{"compound": "ordered Rb0.5Li0.5F(0 0 1) slab", "space_group": "C2/c", "system": "11.6 Å thick layer", "method": "PBE", "remark": "doubtful: it includes the strain energy of another functional's geometry", "surface energy σ [J/m²]": 0.3}
{"compound": "Fe2S3(0001) slab", "space_group": "R-3c", "system": "9.1 Å thick layer", "method": "LDA", "remark": "doubtful: it includes the strain energy of another functional's geometry", "surface energy σ [J/m²]": 1.7}
{"compound": "In3As2Sb(1 0 0) slab", "space_group": "I-4m2", "system": "6.6 Å thick layer", "method": "PBEsol", "surface energy σ [J/m²]": 0.5}
{"compound": "beta-Co(1 1 0) slab", "system": "6.1 Å thick layer", "experimental value": "Co (Fm-3m): mean surface energy 2.282 J/m² (high temperature, near melting point)", "method": "PBE", "remark": "doubtful: it includes the strain energy of another functional's geometry", "surface energy σ [J/m²]": 3.3}
{"compound": "HfMoAs4(0 1 0) slab", "space_group": "Cm", "system": "6.7 Å thick layer", "method": "PET-OMAD-S (machine-learned potential)", "surface energy σ [J/m²]": 1.5}
{"compound": "Rh3Te4(1 1 0) slab", "space_group": "C2/m", "system": "7.6 Å thick layer", "method": "PBE", "remark": "doubtful: it includes the strain energy of another functional's geometry", "surface energy σ [J/m²]": 0.5}
{"compound": "ZrNiGe2(1 0 0) slab", "space_group": "Pmn21", "system": "3.9 Å thick layer", "method": "RPBE", "remark": "doubtful: it includes the strain energy of another functional's geometry", "surface energy σ [J/m²]": 0.9}
{"compound": "TiTaSi4(1 1 0) slab", "space_group": "F222", "system": "8.3 Å thick layer", "method": "PBE", "surface energy σ [J/m²]": 2.4}
{"compound": "InAs(0 0 1) slab", "space_group": "Pa-3", "system": "3.7 Å thick layer", "experimental value": "InAs (F-43m): surface energy 0.43 J/m² (single crystal, (110) face, indentation)", "method": "r2SCAN", "surface energy σ [J/m²]": 0.3}
{"compound": "B20 RuGe(0 0 1) slab", "system": "7.2 Å thick layer", "method": "BLYP", "remark": "doubtful: it includes the strain energy of another functional's geometry", "surface energy σ [J/m²]": 0.9}
{"compound": "Cu5Zn2(11-20) slab", "space_group": "R-3m", "system": "3.9 Å thick layer", "method": "r2SCAN", "remark": "doubtful: it includes the strain energy of another functional's geometry", "surface energy σ [J/m²]": 1.6}
{"compound": "zinc-blende AlAs(1 1 0) slab", "system": "6.0 Å thick layer", "method": "PBE+D3(BJ)", "remark": "doubtful: it includes the strain energy of another functional's geometry", "surface energy σ [J/m²]": 1.0}